O interstitial near the amorphous ZrO₂/amorphous SiO₂ interface, amorphous ZrO₂ layer, 0.6 Å away from interface 1, bonded to 2 oxygen when the charge is +2, and to 2 silicon and 1 zirconium when it is -2 by HISS (remark: one site in one model; includes a wider rearrangement of the stack; the defect moves or rebonds away from this site; not converged with the cell's size; an unsure charge correction; its depth differs with its charge; the same calculation in HSE06 missed its lab check) → effective correlation energy U_eff at charge state -1 -1.33 eV
near-interface Si vacancy, ZrO₂/SiO₂ on (001) Si, on the Si side, 7.2 Å from interface 1 (SiO₂ on the top (001) face of Si), site with 4 Si nearest neighbors by hybrid DFT (HSE06) (remark: one site in one model; a nearby site is lower; a lower state of another sort isn't counted; this method missed its lab check) → effective correlation energy U_eff at charge state +1 0.36 eV
N-vacancy defect near the interface between Si₃N₄ and GaN(1-100), GaN side of interface 2, depth 6.3 Å, 4 Ga first neighbours by hybrid DFT (HSE06) (remark: one site in one model; this method missed its lab check) → effective correlation energy U_eff at charge state 0 0.09 eV
substitutional N on an O site near the amorphous HfO₂/amorphous InGaZn₄O₇ interface, at a depth of 0.2 Å in amorphous InGaZn₄O₇ from interface 2, with 2 Hf and 1 Zn nearest neighbors by HISS (remark: one site in one model; the same calculation in HSE06 missed its lab check) → effective correlation energy U_eff at charge state +1 0.27 eV, effective correlation energy U_eff at charge state 0 0.42 eV
interstitial carbon near the interfaces of SiO₂ with the two polar faces of 4H-SiC (model 3), SiO₂/4H-SiC interface 2 (C face, (000-1)), 5.4 Å into the 4H-SiC, bonded to 1 C and 2 Si for q = +2, to 4 Si for q = -2 by hybrid DFT (HSE06) (remark: one site in one model; the defect moves or rebonds away from this site; its depth differs with its charge; this method missed its lab check) → effective correlation energy U_eff at charge state -1 0.31 eV
In interstitial at the a-SiO₂/a-InGaZnO₄ interface, structural model 2, depth of 3.7 Å in amorphous SiO₂ from interface 2, 4 O neighbor(s) in charge state +3, 1 O neighbor(s) in charge state +1 by HISS (remark: one site in one model; includes a wider rearrangement of the stack; not converged with the cell's size; an unsure charge correction; the same calculation in HSE06 missed its lab check) → effective correlation energy U_eff at charge state +2 -0.91 eV
O-for-N substitution near the SiO₂/Si₃N₄ interface, layer: amorphous Si₃N₄, distance from interface 2: 0.5 Å, bonded atoms: 3 Si by TASK (remark: one site in one model; the same calculation in HSE06 missed its lab check) → effective correlation energy U_eff at charge state 0 0.53 eV
an O vacancy near the interface of HfSiO4 on Si(001), 7.4 Å into the amorphous HfSiO4 from interface 2, the lower (001) face of Si against HfSiO4, at a site bonded to 1 Hf + 1 Si by DFT (r2SCAN) (remark: one site in one model; not converged with the cell's size; a lower structure may be missing; the same calculation in HSE06 missed its lab check) → effective correlation energy U_eff at charge state +1 -0.22 eV
V_P near the Al₂O₃/InP(001) interface with In termination, depth 8.0 Å into InP from interface 1 (top cation-terminated InP(001)/Al₂O₃ interface), bonded to 4 In by DFT (r2SCAN) (remark: one site in one model; the same calculation in HSE06 missed its lab check) → effective correlation energy U_eff at charge state 0 -0.13 eV, effective correlation energy U_eff at charge state -1 0.82 eV
interstitial O near the interface of amorphous HfO2 on amorphous InGaZnO4, 1.6 Å into the amorphous InGaZnO4 from interface 1, bonded to 1 In + 1 O + 1 Zn at charge 0, bonded to 1 Hf + 1 In + 1 Zn at charge -2 by DFT (r2SCAN) (remark: one site in one model; includes a wider rearrangement of the stack; not converged with the cell's size; the same calculation in HSE06 missed its lab check) → effective correlation energy U_eff at charge state -1 -0.75 eV
O interstitial near the amorphous La₂O₃/amorphous SiO₂ interface, interface 1, 4.4 Å inside the a-La₂O₃, the +2 charge state binding to 2 La and 1 Si, the -2 state to 2 La and 1 Si by TASK (remark: one site in one model; includes a wider rearrangement of the stack; the defect moves or rebonds away from this site; not converged with the cell's size; its depth differs with its charge; the same calculation in HSE06 missed its lab check) → effective correlation energy U_eff at charge state +1 -1.41 eV, effective correlation energy U_eff at charge state 0 1.58 eV
In vacancy near where Al₂O₃ meets the cation-terminated (001) face of In₀.₅Ga₀.₅As, 9.3 Å into the In0.5Ga0.5As from interface 2, the lower cation-terminated (001) face of In0.5Ga0.5As against Al2O3, at a site bonded to 4 As by DFT (r2SCAN) (remark: one site in one model; the defect moves or rebonds away from this site; the same calculation in HSE06 missed its lab check) → effective correlation energy U_eff at charge state +2 -0.35 eV
molecular O₂ trapped interstitially in an amorphous In/Ga/Zn oxide, In:Ga:Zn = 2:1:2, void-adjacent site where it sits as triplet O₂ in charge state 0, neither O bonded to a metal by hybrid DFT (HSE06) (remark: a learned potential made the glass; not checked against measurements, and a related check on crystals missed; one site in one model; includes a lasting rearrangement of the glass) → defect correlation energy U_eff -0.64 eV
O vacancy in the interfacial region of orthorhombic HfO₂(100) on amorphous SiO₂, depth 0.3 Å into o-HfO₂ measured from interface 1, 2 Hf + 1 Si coordination by HISS (remark: one site in one model; the same calculation in HSE06 missed its lab check) → effective correlation energy U_eff at charge state -1 0.14 eV
interstitial O near the SiO₂/GaN interfaces on both polar faces, 0.2 Å into the GaN from interface 1, the Ga face, (0001), of GaN against SiO2, bonded to 2 Ga + 1 N at charge +2, bonded to 3 Ga at charge -2 by DFT (r2SCAN) (remark: one site in one model; the same calculation in HSE06 missed its lab check) → effective correlation energy U_eff at charge state 0 1.79 eV, effective correlation energy U_eff at charge state -1 -0.07 eV
O vacancy in the interfacial region between an amorphous Al₂O₃ film and the ZnO(11-20) substrate, layer: amorphous Al₂O₃, distance from interface 2: 4.2 Å, bonded atoms: 3 Al by HISS (remark: one site in one model; not converged with the cell's size; a lower structure may be missing; the same calculation in HSE06 missed its lab check) → effective correlation energy U_eff at charge state +1 -2.83 eV